Relaxed structures from a DFT study of these cases:
- an O vacancy with 2 La in place of 2 Hf beside it near the interface of amorphous HfO2 on amorphous SiO2
- an O vacancy near the interface of amorphous HfO2 on amorphous SiO2

They can include metastable forms and reference structures, such as a clean host or a free molecule. Learned potentials proposed many of the starting structures, and made any amorphous part.

A periodic cell (Hf38La2O149Si35, charge -2), relaxed in HSE06:
224
Lattice="11 0 0 0 11 0 0 0 24.3671" pbc="T T T"
O 7.223 3.845 0.035
Si 8.083 2.456 0.105
Hf 8.032 7.511 0.111
Hf 3.407 10.644 0.12
O 1.456 3.132 0.369
O 0.866 8.714 0.576
O 7.038 1.408 0.812
O 9.435 2.795 0.926
Hf 4.375 7.459 0.988
Hf 10.948 4.388 1.08
O 6.242 8.108 1.1
O 1.77 0.154 1.157
O 9.108 8.949 1.22
Hf 7.307 10.223 1.439
Hf 10.839 10.443 1.396
O 4.032 0.861 1.726
O 3.669 9.237 1.804
O 8.525 6.503 1.853
O 9.001 0.275 1.973
Hf 2.262 1.992 1.997
O 0.726 5.854 2.132
O 4.025 3.29 2.294
Hf 5.652 2.043 2.419
O 0.243 1.373 2.533
O 3.352 6.63 2.502
O 9.729 4.309 2.841
O 0.126 9.048 2.945
O 5.912 10.97 2.888
Hf 9.398 2.019 3.032
O 7.428 3.064 2.999
O 5.725 5.393 3.018
Hf 9.249 8.099 3.107
O 1.494 3.498 3.22
Hf 7.649 5.158 3.234
Hf 1.584 7.528 3.232
O 7.612 9.204 3.165
Hf 3.849 10.463 3.389
Hf 3.834 4.869 3.658
O 2.655 1.014 3.821
Hf 0.224 4.862 4.194
O 10.778 6.967 4.231
O 2.788 8.814 4.346
O 8.258 1.05 4.441
O 5.4 2.158 4.383
O 2.061 5.875 4.544
O 8.105 6.811 4.458
O 10.327 2.813 4.767
Hf 1.374 2.063 5.006
La 6.983 10.062 5.111
O 3.293 3.394 5.209
O 7.202 4.578 5.219
O 0.314 0.411 5.314
Hf 7.225 2.482 5.341
O 9.291 9.063 5.258
O 4.543 10.565 5.281
O 5.628 8.03 5.433
O 4.503 5.489 5.533
O 9.879 5.227 5.755
O 1.008 3.929 5.982
Hf 6.307 6.245 5.999
Hf 9.648 7.183 6.023
Hf 4.434 1.742 6.196
Hf 3.845 8.75 6.202
Hf 10.547 10.187 6.548
Hf 2.678 5.01 6.606
O 2.366 1.555 6.765
Hf 9.999 3.526 6.8
O 8.461 2.316 6.913
O 3.017 7.062 7.024
O 0.132 8.266 6.969
O 7.994 6.955 7.141
O 5.66 2.956 7.332
O 2.576 9.579 7.604
O 4.758 0.395 7.702
O 5.048 8.698 7.928
O 9.011 10.422 7.866
O 1.087 5.826 7.988
O 0.402 0.294 8.081
O 3.272 3.837 8.12
O 5.856 5.841 8.067
La 6.958 0.862 8.264
O 0.234 3.16 8.325
O 9.222 4.614 8.308
Hf 1.658 7.846 8.442
Hf 1.64 1.792 8.64
Hf 7.926 6.047 8.962
Hf 5.065 3.965 9.128
Hf 3.999 10.23 9.115
Hf 0.009 4.925 9.457
Hf 5.03 7.393 9.452
O 3.223 1.122 9.642
O 9.758 6.604 9.625
Hf 10.111 10.815 9.61
O 3.214 8.328 9.719
O 0.412 9.043 9.659
O 6.013 10.196 9.824
O 8.683 1.296 9.927
O 6.998 4.563 10.005
O 4.032 5.751 9.974
O 7.033 7.549 9.958
O 5.951 2.232 10.096
O 0.412 1.157 10.451
O 1.467 3.76 10.481
O 1.153 6.382 10.612
Hf 7.953 2.932 10.78
O 9.136 9.362 10.79
O 4.015 3.6 11.025
O 9.834 3.715 10.956
Hf 10.575 7.806 11.056
Hf 7.137 9.279 11.162
Hf 4.212 1.653 11.423
Hf 2.723 5.152 11.399
O 3.868 10.505 11.399
O 5.156 8.222 11.474
Hf 0.354 2.654 11.802
O 9.179 6.731 12.172
O 7.36 10.917 12.25
Si 4.226 9.243 12.325
O 2.415 1.83 12.405
O 7.735 2.495 12.64
O 0.395 8.138 12.814
O 5.372 1.506 13.001
O 1.001 4.258 13.043
O 3.504 5.894 13.08
O 7.331 8.218 13.149
Si 6.938 1.171 13.15
O 3.005 8.604 13.17
Si 8.497 7.111 13.536
O 5.262 9.724 13.519
O 0.233 1.737 13.597
Si 1.762 1.296 13.806
O 1.799 10.716 13.96
O 9.608 4.104 14.323
O 7.754 5.902 14.309
Si 0.081 7.649 14.303
Si 6.185 8.651 14.27
Si 0.199 4.539 14.426
Si 4.332 6.04 14.431
O 5.382 7.293 14.521
Si 2.301 9.296 14.459
O 9.492 7.87 14.579
O 7.384 0.882 14.679
O 5.085 4.616 14.653
O 0.374 6.117 14.655
O 2.653 1.945 14.978
Si 8.403 4.726 15.215
O 1.092 8.527 15.202
O 7.048 9.351 15.445
O 3.421 9.459 15.61
O 0.682 3.842 15.8
O 7.209 3.789 15.816
O 3.488 6.278 15.816
Si 7.674 10.826 15.826
Si 5.59 3.879 16
O 4.902 2.427 16.23
O 9.239 10.89 16.27
Si 3.365 1.959 16.416
O 9.17 5.378 16.476
O 0.344 1.413 16.869
O 3.15 0.547 17.149
Si 0.906 2.942 17.1
Si 3.388 9.967 17.128
O 6.893 0.27 17.159
O 5.052 4.759 17.272
Si 4.222 6.164 17.259
O 2.505 2.963 17.353
Si 10.046 0.635 17.465
O 5.366 7.278 17.507
O 4.822 9.767 17.751
Si 8.987 5.689 18.032
O 2.396 9.07 18.024
O 9.196 1.797 18.236
O 7.696 6.56 18.268
Si 6.196 10.343 18.253
O 3.112 6.467 18.398
O 0.186 3.477 18.452
O 10.271 6.497 18.554
Si 6.49 7.496 18.643
O 7.045 9.015 18.615
O 10.412 10.549 18.606
O 8.738 4.314 18.827
Si 9.736 3.084 19.065
Si 2.625 7.867 19.09
O 5.964 0.26 19.535
O 1.241 7.612 19.815
Si 10.707 7.2 19.934
O 5.956 7.092 20.112
Si 9.908 10.162 20.103
O 3.691 8.363 20.208
O 9.857 8.553 20.216
O 8.442 10.772 20.385
Si 7.062 0.561 20.659
O 7.285 2.147 20.687
O 9.767 2.844 20.67
O 10.521 6.132 21.132
Si 4.778 7.57 21.115
O 10.932 10.799 21.168
Si 8.416 2.889 21.569
O 4.018 6.284 21.719
O 7.91 4.373 21.922
O 6.398 0.076 22.021
O 5.45 8.601 22.177
O 1.119 1.757 22.448
Si 0.521 0.236 22.603
O 2.763 4.003 22.621
O 5.348 4.236 22.611
Si 10.716 6.493 22.709
O 1.119 7.354 22.701
Si 3.983 5.092 22.837
O 1.782 10.134 22.885
O 8.545 2.067 22.959
Si 6.2 9.806 22.964
Si 6.815 4.716 23.079
O 9.512 7.39 23.195
Si 2.193 2.639 23.305
O 6.859 6.249 23.455
Si 1.656 8.574 23.585
O 3.313 1.583 23.747
O 10.778 5.198 23.684
O 7.587 9.414 23.674
O 10.545 0.049 23.835
O 3.263 8.491 23.862
O 5.389 10.363 24.244
O 3.979 5.804 24.267

A periodic cell (Hf38La2O149Si35, charge -2), relaxed in HSE06:
224
Lattice="11 0 0 0 11 0 0 0 24.3671" pbc="T T T"
O 7.254 3.84 0.009
Si 8.085 2.431 0.072
Hf 8.008 7.492 0.078
Hf 3.373 10.629 0.121
O 1.418 3.113 0.393
O 0.822 8.697 0.537
O 7.02 1.395 0.769
O 9.445 2.752 0.894
Hf 4.332 7.439 0.989
O 6.197 8.071 1.04
O 1.713 0.16 1.123
Hf 10.915 4.401 1.056
O 9.072 8.924 1.212
Hf 7.287 10.209 1.403
Hf 10.808 10.391 1.384
O 3.987 0.833 1.734
O 8.503 6.453 1.794
O 3.64 9.228 1.806
O 8.98 0.254 1.94
Hf 2.224 1.962 2.019
O 0.721 5.823 2.135
O 3.98 3.258 2.279
Hf 5.631 2.025 2.374
O 3.309 6.617 2.521
O 0.237 1.296 2.647
O 9.71 4.277 2.823
O 7.406 3.027 2.94
O 5.675 5.348 2.941
O 0.108 8.994 2.919
O 5.9 10.976 2.856
Hf 9.387 1.996 3.003
Hf 9.193 8.066 3.119
O 7.515 9.145 3.108
Hf 7.604 5.124 3.159
O 1.461 3.463 3.25
Hf 1.538 7.503 3.252
Hf 3.862 10.445 3.395
Hf 3.813 4.847 3.628
O 2.642 0.975 3.851
Hf 0.169 4.822 4.214
O 10.734 6.911 4.211
O 5.392 2.144 4.344
O 8.246 1.024 4.383
O 7.998 6.724 4.396
O 2.77 8.797 4.357
O 2.015 5.847 4.59
O 10.273 2.799 4.777
Hf 1.321 2.022 5.003
O 9.212 8.924 5.103
La 7.077 10.018 5.091
O 3.292 3.4 5.207
O 7.158 4.522 5.159
Hf 7.234 2.458 5.272
O 4.546 10.553 5.297
O 5.606 8.032 5.449
O 4.493 5.51 5.489
O 0.316 0.411 5.576
O 9.869 5.233 5.802
Hf 6.335 6.236 5.927
O 0.991 3.86 6.012
Hf 9.678 7.254 6.027
Hf 4.45 1.735 6.149
Hf 3.826 8.752 6.197
Hf 2.665 5.032 6.546
O 2.41 1.571 6.756
Hf 9.956 3.514 6.821
O 8.389 2.337 6.897
O 0.177 8.151 7.016
O 3.054 7.043 7.103
O 7.98 6.967 7.1
Hf 0.244 10.25 7.085
O 5.58 2.979 7.381
O 2.357 9.586 7.511
O 4.699 0.448 7.728
O 4.962 8.81 7.929
O 9.412 10.469 7.924
O 1.091 5.72 7.967
O 5.843 5.877 8.044
O 3.208 3.834 8.143
La 6.947 0.894 8.253
O 0.149 3.123 8.385
O 9.145 4.573 8.36
Hf 1.632 7.685 8.513
O 0.705 0.517 8.585
Hf 1.92 2.189 8.579
Hf 7.902 6.099 8.929
Hf 5.097 4.013 9.142
Hf 3.946 10.315 9.154
Hf 4.982 7.439 9.413
Hf 10.952 4.898 9.466
O 9.772 6.643 9.528
O 0.397 9.039 9.605
O 3.231 1.232 9.727
O 3.183 8.41 9.692
O 5.964 10.258 9.825
Hf 10.127 10.923 9.816
O 8.649 1.391 9.858
O 3.976 5.804 9.946
O 6.99 7.616 9.899
O 6.96 4.645 10.027
O 5.967 2.296 10.107
O 1.453 3.732 10.488
O 1.166 6.414 10.503
Hf 7.965 3.007 10.761
O 9.11 9.374 10.817
O 4.026 3.674 11.044
O 9.834 3.813 11.006
Hf 10.534 7.829 11.003
O 0.076 1.016 11.157
Hf 7.094 9.307 11.15
Hf 2.704 5.181 11.431
O 3.879 10.581 11.437
Hf 4.214 1.729 11.497
O 5.114 8.273 11.454
Hf 0.32 2.749 11.947
O 9.118 6.718 12.046
O 7.362 10.938 12.239
Si 4.217 9.296 12.344
O 2.45 1.958 12.505
O 7.799 2.512 12.619
O 0.424 7.985 12.753
O 5.428 1.563 13.032
Si 6.992 1.203 13.149
O 1.094 4.443 13.059
O 3.574 5.96 13.064
O 7.307 8.199 13.091
O 2.966 8.705 13.171
Si 8.477 7.08 13.434
O 5.279 9.732 13.534
O 1.628 10.807 13.842
Si 1.796 1.394 13.896
O 0.342 2.057 13.858
O 7.756 5.859 14.207
O 9.696 4.161 14.328
Si 0.084 7.63 14.274
Si 6.23 8.668 14.264
Si 4.372 6.067 14.44
Si 2.193 9.432 14.404
Si 0.293 4.583 14.481
O 9.481 7.829 14.469
O 5.425 7.322 14.579
O 7.457 0.905 14.673
O 5.102 4.625 14.659
O 0.424 6.158 14.786
O 2.791 1.806 15.085
O 1.006 8.629 15.137
Si 8.442 4.754 15.173
O 7.167 9.368 15.382
O 3.28 9.703 15.552
O 7.259 3.808 15.785
O 3.514 6.293 15.819
Si 7.815 10.829 15.787
O 0.777 3.9 15.864
Si 5.643 3.891 15.997
O 9.398 10.921 16.169
O 5.003 2.426 16.278
O 9.153 5.468 16.43
Si 3.476 1.95 16.527
O 0.472 1.427 16.898
Si 1.003 2.967 17.142
Si 3.465 10.021 17.101
O 7.13 0.209 17.19
O 5.091 4.766 17.266
Si 4.217 6.141 17.274
O 3.284 0.593 17.372
Si 10.141 0.649 17.422
O 2.603 3.007 17.388
O 4.997 9.766 17.401
O 5.327 7.265 17.603
Si 9.003 5.709 17.999
O 2.554 9.058 18.006
O 9.274 1.815 18.163
Si 6.267 10.297 18.173
O 7.684 6.519 18.289
O 3.076 6.412 18.394
O 0.266 3.472 18.497
O 10.279 6.534 18.513
O 10.439 10.551 18.576
Si 6.485 7.443 18.707
O 7.023 8.962 18.676
O 8.801 4.311 18.761
Si 9.786 3.082 19.036
Si 2.662 7.843 19.073
O 5.924 0.216 19.436
O 1.246 7.673 19.764
Si 10.718 7.228 19.896
Si 9.897 10.175 20.065
O 5.986 7.014 20.18
O 3.734 8.306 20.196
O 9.853 8.567 20.189
O 8.419 10.775 20.304
Si 7.014 0.52 20.581
O 7.234 2.107 20.641
O 9.731 2.814 20.634
O 10.53 6.145 21.084
Si 4.783 7.51 21.144
O 10.893 10.817 21.153
Si 8.371 2.848 21.519
O 3.991 6.239 21.734
O 6.353 0.008 21.936
O 7.86 4.332 21.866
O 5.423 8.55 22.209
O 1.078 1.749 22.465
Si 0.482 0.225 22.598
O 2.728 3.982 22.642
O 5.32 4.196 22.643
Si 10.699 6.495 22.669
O 1.103 7.355 22.661
O 8.517 2.04 22.917
Si 3.956 5.055 22.859
Si 6.169 9.786 22.945
O 1.754 10.128 22.863
Si 6.802 4.689 23.052
O 9.487 7.383 23.152
Si 2.157 2.619 23.326
O 6.852 6.226 23.405
Si 1.628 8.569 23.557
O 10.767 5.204 23.652
O 7.561 9.414 23.659
O 10.504 0.016 23.824
O 3.285 1.569 23.753
O 3.23 8.482 23.862
O 5.359 10.375 24.211
O 3.946 5.78 24.283

A periodic cell (Hf40O150Si35), relaxed in r2SCAN:
225
Lattice="11 0 0 0 11 0 0 0 24.3671" pbc="T T T"
Hf 8.068 7.586 0.038
Si 8.037 2.435 0.194
O 7.281 3.894 0.157
Hf 3.441 10.549 0.328
O 1.322 3.164 0.48
O 6.97 1.392 0.873
O 9.406 2.734 1.049
O 6.319 8.26 1.034
O 1.13 8.476 0.984
Hf 4.57 7.271 1.117
Hf 10.802 4.369 1.167
O 9.079 8.966 1.27
Hf 7.226 10.208 1.387
O 1.787 0.11 1.478
Hf 10.791 10.491 1.602
O 8.573 6.473 1.755
O 4.081 0.852 1.894
O 3.852 9.211 1.913
O 8.921 0.283 1.957
Hf 2.381 2.065 2.012
O 0.642 5.814 2.246
O 5.697 5.796 2.279
O 4.091 3.331 2.559
O 3.302 6.67 2.601
Hf 5.654 1.963 2.736
O 0.065 1.205 2.928
O 7.343 3.076 2.92
O 9.626 4.246 3.026
Hf 7.511 5.143 2.969
O 5.906 10.871 2.974
Hf 9.153 1.958 3.103
Hf 1.455 7.602 3.09
Hf 9.126 8.061 3.138
O 10.96 9.098 3.085
O 7.464 9.1 3.183
O 1.272 3.38 3.277
Hf 3.716 10.423 3.478
Hf 4.23 5.132 3.66
O 2.609 1.076 3.907
Hf 0.178 4.934 4.236
O 8.115 0.616 4.335
O 10.675 7.005 4.267
O 8.02 6.567 4.383
O 2.636 8.798 4.381
O 6.161 4.805 4.56
O 5.364 1.774 4.673
O 1.917 5.959 4.692
Hf 6.707 10.05 4.793
Hf 1.084 1.894 4.867
O 9.964 2.294 5.066
O 4.681 10.174 5.185
O 3.634 3.873 5.282
O 9.016 9.02 5.258
O 4.356 6.369 5.444
O 6.047 8.175 5.435
O 0.238 0.137 5.626
O 9.809 5.209 5.847
O 0.903 3.76 5.86
Hf 6.457 6.314 5.858
Hf 9.15 0.362 6.018
Hf 9.727 7.349 6.074
Hf 3.998 8.395 6.055
Hf 4.397 2.257 6.303
Hf 2.579 5.179 6.467
O 2.369 1.642 6.604
O 7.269 10.73 6.668
Hf 9.83 3.461 6.821
O 0.374 8.037 7.042
O 8.49 1.94 7.109
O 8.07 6.798 7.106
Hf 0.788 10.073 7.185
O 2.738 9.67 7.33
O 3.094 6.965 7.406
O 4.853 0.601 7.53
O 5.911 2.92 7.541
O 9.781 10.335 7.719
O 5.045 8.701 7.84
O 3.391 3.692 7.939
O 1.093 5.51 7.971
O 5.849 5.777 8.019
Hf 6.775 1.04 8.167
O 0.102 2.999 8.282
Hf 1.953 2.196 8.532
O 8.99 4.309 8.488
O 0.905 0.437 8.655
Hf 1.636 7.428 8.729
Hf 4.066 10.304 8.911
Hf 7.869 6.017 8.951
Hf 5.124 4 9.204
Hf 4.921 7.35 9.312
O 9.805 6.519 9.421
Hf 10.901 4.722 9.467
O 0.435 8.951 9.532
O 6.124 10.431 9.52
O 8.456 1.139 9.595
O 3.362 1.226 9.553
O 3.188 8.441 9.633
Hf 10.11 10.825 9.689
O 6.963 7.578 9.788
O 3.874 5.74 9.916
O 5.995 2.189 10.019
O 6.924 4.593 10.125
O 1.474 3.564 10.381
O 1.138 6.285 10.493
Hf 8.02 2.892 10.571
O 9.098 9.29 10.655
Hf 7.074 9.342 10.942
O 4.067 3.611 11.027
O 9.878 3.676 10.978
Hf 10.468 7.753 10.953
O 10.866 0.909 11.11
O 5.158 8.307 11.274
O 3.956 10.552 11.277
Hf 4.272 1.636 11.416
Hf 2.683 5.043 11.461
Hf 0.346 2.581 11.943
O 9.118 6.63 11.983
O 7.346 10.891 12.091
Si 4.246 9.279 12.224
O 2.447 1.85 12.366
O 7.869 2.426 12.43
O 0.453 7.969 12.617
Si 7.051 1.156 13.04
O 5.48 1.533 12.957
O 1.088 4.331 13.006
O 3.553 5.883 13.019
O 7.34 8.183 12.958
O 3.025 8.657 13.079
Si 8.495 7.072 13.378
O 5.302 9.714 13.414
O 0.4 1.842 13.802
Si 1.941 1.399 13.876
Si 6.25 8.63 14.137
O 2.119 10.835 14.058
O 7.8 5.892 14.232
Si 0.146 7.646 14.163
O 9.705 4.153 14.292
O 9.542 7.856 14.348
Si 0.3 4.577 14.445
Si 4.386 6.025 14.388
O 5.433 7.281 14.407
Si 2.431 9.325 14.448
O 7.601 0.832 14.524
O 5.127 4.597 14.626
O 0.481 6.161 14.661
O 2.864 2.18 14.925
O 1.083 8.645 15.009
Si 8.474 4.759 15.186
O 7.162 9.305 15.286
O 3.516 9.285 15.648
Si 7.731 10.792 15.733
O 7.282 3.809 15.775
O 0.765 3.877 15.824
O 3.528 6.297 15.754
Si 5.663 3.918 16.004
O 4.995 2.473 16.331
Si 3.448 2.008 16.422
O 9.226 10.856 16.38
O 9.214 5.426 16.456
O 6.738 0.235 16.909
O 3.153 0.512 16.926
O 0.327 1.43 16.892
Si 0.927 2.947 17.131
Si 3.407 9.943 17.126
O 5.136 4.858 17.238
Si 4.258 6.236 17.212
O 2.528 2.917 17.403
O 5.37 7.393 17.443
Si 10.058 0.637 17.546
Si 8.98 5.707 18.023
O 2.367 9.086 18.018
O 4.752 9.86 17.953
O 7.692 6.602 18.208
Si 6.215 10.415 18.178
O 9.188 1.791 18.315
O 3.137 6.506 18.351
O 0.177 3.497 18.464
O 7.08 9.09 18.541
O 10.263 6.475 18.607
Si 6.503 7.569 18.592
O 10.481 10.593 18.718
O 8.711 4.323 18.808
Si 9.728 3.113 19.101
Si 2.622 7.88 19.087
O 6.185 0.45 19.379
O 1.249 7.603 19.832
Si 10.717 7.189 19.974
O 5.959 7.151 20.06
O 3.666 8.342 20.242
O 9.852 8.536 20.248
Si 9.969 10.149 20.204
O 8.535 10.82 20.521
Si 7.135 0.617 20.648
O 9.791 2.921 20.723
O 7.324 2.203 20.783
Si 4.785 7.552 21.113
O 10.595 6.133 21.203
O 0.023 10.656 21.329
Si 8.456 2.938 21.657
O 4.077 6.234 21.743
O 6.303 0.058 21.892
O 7.94 4.42 22.034
O 5.455 8.57 22.195
O 1.185 1.641 22.585
O 2.757 3.95 22.71
O 5.365 4.2 22.729
Si 0.566 0.122 22.771
Si 10.736 6.491 22.78
Si 3.986 5.059 22.886
O 1.177 7.274 22.934
Si 6.173 9.838 22.909
O 8.564 2.096 23.052
Si 6.823 4.728 23.182
O 9.579 7.502 23.173
O 1.803 10.024 23.206
Si 2.133 2.645 23.454
O 6.82 6.273 23.551
O 7.595 9.507 23.615
O 10.652 5.205 23.779
Si 1.783 8.418 23.87
O 3.393 8.414 24.026
O 10.583 10.987 24.009
O 3.188 1.678 24.196
O 5.367 10.452 24.186
O 3.92 5.764 24.32
